When a 2D slab of In4TeSe2S is calculated with PBE+D3(BJ) (remark: doubtful), the electron affinity χ is 4.5 eV.
We ran SCAN on a 2D slab of YGe2SbS5 (remark: doubtful) and found that its electron affinity χ is 4.7 eV.
We ran PBE on a 2D slab of Hf2N2IBr (remark: doubtful) and found that its electron affinity χ is 4.4 eV.
When a 2D slab of SnGeSe4 is calculated with PBEsol, the electron affinity χ is 5.5 eV.